First-principles data

1. single W impurity in OSG (SiCOH) with a CH3/Si ratio of 1, lowest-energy site per supercell, averaged over supercells: r2SCAN+rVV10 on r2SCAN geometries (remark: not checked against measurements; the glass is a bond-switching model) charge-state transition level (2+/+) referenced to the VBM 0.96 eV, charge-state transition level (+/0) referenced to the VBM 2.33 eV
2. BP:Be (F-43m, [Be] = 1.3×10²¹ cm⁻³, 3.12% of the B sublattice), neutral dopants arranged periodically, fixed undoped r2SCAN cell, without spin-orbit interaction: TASK on r2SCAN geometries (remark: the same calculation in HSE06 missed its lab check) calculated Δ(EC − EV) on doping for the host-like band edges -0.068 eV